Simulation summary

- the aqueous cleavage of the Si-Si bond of Si(SiH3)2(OH)-SiH3 (a cluster model of silicon) by HF, 1 further explicit water, etchant at 1 mol/L, associative path: DLPNO-CCSD(T)/CBS//B3LYP-D4 plus ωB97M-V/SMD solvation (remark: this method missed its lab check; the change with temperature is unreliable; a lower path may exist) log10 of the Eyring rate per bond in s⁻¹ (80 °C, 1 mol/L of etchant) -10.7
- aq. Br2 oxidation of GeH2(OH)-SGeH3 (Ge-S bond, GeS2 cluster model), 3 further explicit waters, etchant at 1 mol/L, multistep oxidation: PBE0-D3(BJ)/SMD//B3LYP-D4 (remark: this method missed its lab check; the change with temperature is unreliable; the vibrations don't confirm a saddle; B3LYP-D4 and ωB97M-V disagree, so the saddle may be misplaced) log10 of the Eyring rate per bond in s⁻¹ (80 °C, 1 mol/L of etchant) 7.3
- the aqueous cleavage of the Si-N bond of Si(NH2)2(OH)-NHSiH3 (a cluster model of silicon nitride) by NH2OH (by its O), 3 further explicit waters, etchant at 1 mol/L, associative path: LC-ωPBE-D3(BJ)/SMD//B3LYP-D4 (remark: this method missed its lab check; the change with temperature is unreliable; probably overstates the barrier, as another protonated group would leave first; ωB97M-V's Si-N barriers are far below those from measured etch rates) log10 of the Eyring rate per bond in s⁻¹ (80 °C, 1 mol/L of etchant) 3.1
- Ge–Cl bond cleavage in Ge(OH)3-Cl by OH⁻ in aqueous solution, 3 further explicit waters, etchant at 1 mol/L, associative path: ωB97M-V/C-PCM//B3LYP-D4 (remark: this method missed its lab check; the change with temperature is unreliable) log10 of the Eyring rate per bond in s⁻¹ (80 °C, 1 mol/L of etchant) 7.9
- reaction in which aqueous acid, as H3O⁺, hydrolyzes the Nb–N bond of a NbO(OH)2-NHNbO(OH)2 cluster mimicking an oxidized niobium nitride surface, 3 further explicit waters, etchant at 1 mol/L, hydrolysis: LC-ωPBE-D3(BJ)/SMD//B3LYP-D4 (remark: this method missed its lab check; the change with temperature is unreliable; rough, as its top isn't a saddle; the metal has fewer neighbors than in many solids, so may react far more easily than its film; the metal may hold too few waters; ωB97M-V's barriers on metals are below measured ones; forms with a further bridge, which can be much lower, were left out) log10 of the Eyring rate per bond in s⁻¹ (80 °C, 1 mol/L of etchant) 8.3, log10 of the Eyring rate per bond in s⁻¹ (160 °C, 1 mol/L of etchant) 9.4
- splitting of Ge(OH)3-OH at its Ge-O bond by HF2⁻ dissolved in water, 3 further explicit waters, etchant at 1 mol/L, associative path: r2SCAN-D4/SMD//B3LYP-D4 (remark: this method missed its lab check; the change with temperature is unreliable) log10 of the Eyring rate per bond in s⁻¹ (80 °C, 1 mol/L of etchant) 7.9
- aqueous cleavage of the Si-O bond of SiF2-O in the ring SiF2O(SiH2O)2 (a cluster model of strained SiO2) by water, 3 further explicit waters, in pure water, associative path: r2SCAN-D4/SMD//B3LYP-D4 (remark: this method missed its lab check; the change with temperature is unreliable) log10 of the Eyring rate per bond in s⁻¹ (80 °C, in pure water) 6.3, log10 of the Eyring rate per bond in s⁻¹ (160 °C, in pure water) 6.1
- HF-induced Ge-H cleavage in GeH(GeH3)2-H (Ge cluster model, aqueous), 4 further explicit waters, etchant at 1 mol/L, direct path with no adduct: r2SCAN-D4/SMD//B3LYP-D4 (remark: this method missed its lab check; the change with temperature is unreliable; ωB97M-V's barriers for Ge and SiGe are far above those from measured etch rates) log10 of the Eyring rate per bond in s⁻¹ (80 °C, 1 mol/L of etchant) -7.3
- aqueous-phase scission of the silicon–nitrogen bond in Si(NH2)3-N(CH3)SiH3 (a molecular model for SiCN) by HF, 3 further explicit waters, etchant at 1 mol/L, associative path: LC-ωPBE-D3(BJ)/SMD//B3LYP-D4 (remark: this method missed its lab check; the change with temperature is unreliable; probably overstates the barrier, as another protonated group would leave first; ωB97M-V's Si-N barriers are far below those from measured etch rates) log10 of the Eyring rate per bond in s⁻¹ (80 °C, 1 mol/L of etchant) 6.7
- the aqueous cleavage of the B-O bond of [B(OH)3-OH]⁻ by H2O2 (keeping its O-O bond), 3 further explicit waters, etchant at 1 mol/L, dissociative path: ωB97M-V/C-PCM//B3LYP-D4 (remark: this method missed its lab check; the change with temperature is unreliable) log10 of the Eyring rate per bond in s⁻¹ (80 °C, 1 mol/L of etchant) 6.2
- aqueous cleavage of the Si-O bond of SiH(SiH3)2-OH (a cluster model of silicon) by F⁻, 3 further explicit waters, etchant at 1 mol/L, associative path: LC-ωPBE-D3(BJ)/SMD//B3LYP-D4 (remark: this method missed its lab check; the change with temperature is unreliable) log10 of the Eyring rate per bond in s⁻¹ (80 °C, 1 mol/L of etchant) -2.0
- the aqueous cleavage of the Si-N bond of Si(NHSiH3)2F-NHSiH3 (a cluster model of silicon nitride) by HF2⁻, 3 further explicit waters, etchant at 1 mol/L, associative path: LC-ωPBE-D3(BJ)/SMD//B3LYP-D4 (remark: this method missed its lab check; the change with temperature is unreliable; ωB97M-V's Si-N barriers are far below those from measured etch rates) log10 of the Eyring rate per bond in s⁻¹ (80 °C, 1 mol/L of etchant) 4.3
- aqueous cleavage of the Si-O bond of SiH(OH)2-OSiH3 (a cluster model of hydrogen silsesquioxane) by acid hydrolysis with H3O⁺, 3 further explicit waters, etchant at 1 mol/L, associative path: PBE0-D3(BJ)/SMD//B3LYP-D4 (remark: this method missed its lab check; the change with temperature is unreliable; probably too high, as the hydronium must stay beside the bond) log10 of the Eyring rate per bond in s⁻¹ (80 °C, 1 mol/L of etchant) -1.2, log10 of the Eyring rate per bond in s⁻¹ (160 °C, 1 mol/L of etchant) -0.5
- joint attack of HF and H3O⁺ in water that cleaves the Si–O bond of SiF3-OGe(OH)3 (a molecular model of SiGe oxide), 3 further explicit waters, etchant at 1 mol/L, its parts already together, associative path: LC-ωPBE-D3(BJ)/SMD//B3LYP-D4 (remark: this method missed its lab check; the change with temperature is unreliable) log10 of the Eyring rate per bond in s⁻¹ (80 °C, 1 mol/L of preassociated etchant) 4.8
- the aqueous cleavage of the Si-Ge bond of SiH3-GeH3 (a cluster model of SiGe) by water, 3 further explicit waters, in pure water, direct path with no adduct: r2SCAN-D4/SMD//B3LYP-D4 (remark: this method missed its lab check; the change with temperature is unreliable; ωB97M-V's barriers for Ge and SiGe are far above those from measured etch rates) log10 of the Eyring rate per bond in s⁻¹ (80 °C, in pure water) -2.6, log10 of the Eyring rate per bond in s⁻¹ (160 °C, in pure water) -1.1
- Ge–Ge oxidation in GeH(GeH3)2–GeH3 (Ge cluster model) by CH3CO3H(aq), 3 further explicit waters, etchant at 1 mol/L, one-step oxidation: ωB97M-V/C-PCM//B3LYP-D4 (remark: this method missed its lab check; the change with temperature is unreliable; B3LYP-D4 and ωB97M-V disagree, so the saddle may be misplaced; probably too high, as this functional overestimates saddles with a long O-O bond; ωB97M-V's barriers for Ge and SiGe are far above those from measured etch rates) log10 of the Eyring rate per bond in s⁻¹ (80 °C, 1 mol/L of etchant) -12.1
- the aqueous cleavage of the Si-N bond of Si(NH2)3-N(CH3)SiH3 (a cluster model of SiCN) by HF2⁻, 3 further explicit waters, etchant at 1 mol/L, associative path: r2SCAN-D4/SMD//B3LYP-D4 (remark: this method missed its lab check; the change with temperature is unreliable; probably overstates the barrier, as another protonated group would leave first; ωB97M-V's Si-N barriers are far below those from measured etch rates) log10 of the Eyring rate per bond in s⁻¹ (80 °C, 1 mol/L of etchant) 4.3
- the aqueous cleavage of the Si-O bond of Si(OH)2(O⁻)-OSiH3 (a cluster model of SiO2 in an alkali) by water (helped by H3PO4), 3 further explicit waters, etchant at 1 mol/L, associative path: ωB97M-V/C-PCM//B3LYP-D4 (remark: this method missed its lab check; the change with temperature is unreliable) log10 of the Eyring rate per bond in s⁻¹ (80 °C, 1 mol/L of etchant) 3.9, log10 of the Eyring rate per bond in s⁻¹ (160 °C, 1 mol/L of etchant) 5.5
- aqueous cleavage of the Sn-O bond of Sn(OH)3-OIn(OH)2(H2O) (a cluster model of an oxide of In, Ga, Zn or Sn, such as IGZO or ITO) by HF2⁻, 3 further explicit waters, etchant at 1 mol/L, a path on which the metal first binds the new group: LC-ωPBE-D3(BJ)/SMD//B3LYP-D4 (remark: this method missed its lab check; the change with temperature is unreliable; the metal has fewer neighbors than in many solids, so may react far more easily than its film; the metal may hold too few waters; ωB97M-V's barriers on metals are below measured ones; forms with a further bridge, which can be much lower, were left out) log10 of the Eyring rate per bond in s⁻¹ (80 °C, 1 mol/L of etchant) 4.3
- Si–O bond-breaking reaction of Si(OH)3-OSiH3 (SiO2 cluster model) in water with NH2OH as the O-nucleophile, 3 further explicit waters, etchant at 1 mol/L, associative path: PBE0-D3(BJ)/SMD//B3LYP-D4 (remark: this method missed its lab check; the change with temperature is unreliable) log10 of the Eyring rate per bond in s⁻¹ (80 °C, 1 mol/L of etchant) -1.6
- Al-O bond breaking by OH⁻(aq) in Al2O3 modeled as an Al(OH)F(H2O)-OAl(OH)2(H2O) cluster, 3 further explicit waters, etchant at 1 mol/L, hydrolysis: r2SCAN-D4/SMD//B3LYP-D4 (remark: this method missed its lab check; the change with temperature is unreliable; the metal has fewer neighbors than in many solids, so may react far more easily than its film; the metal may hold too few waters; ωB97M-V's barriers on metals are below measured ones; forms with a further bridge, which can be much lower, were left out) log10 of the Eyring rate per bond in s⁻¹ (80 °C, 1 mol/L of etchant) 8.4
- the aqueous cleavage of the Si-O bond of SiF3-OPO(OH)2 (a cluster model of phosphosilicate glass) by HF, 3 further explicit waters, etchant at 1 mol/L, associative path: LC-ωPBE-D3(BJ)/SMD//B3LYP-D4 (remark: this method missed its lab check; the change with temperature is unreliable) log10 of the Eyring rate per bond in s⁻¹ (80 °C, 1 mol/L of etchant) 7.1
- the aqueous cleavage of the Ge-H bond of GeH(GeH3)2-H (a cluster model of germanium) by HF2⁻, 3 further explicit waters, etchant at 1 mol/L, direct path with no adduct: ωB97M-V/C-PCM//B3LYP-D4 (remark: this method missed its lab check; the change with temperature is unreliable; ωB97M-V's barriers for Ge and SiGe are far above those from measured etch rates) log10 of the Eyring rate per bond in s⁻¹ (80 °C, 1 mol/L of etchant) -9.3
- aqueous-phase Si–H bond scission by H2O with HF assistance in the Si model cluster SiH(SiH3)2-H, 3 further explicit waters, etchant at 1 mol/L, associative path: DLPNO-CCSD(T)/CBS//B3LYP-D4 plus ωB97M-V/SMD solvation (remark: this method missed its lab check; the change with temperature is unreliable) log10 of the Eyring rate per bond in s⁻¹ (80 °C, 1 mol/L of etchant) -10.8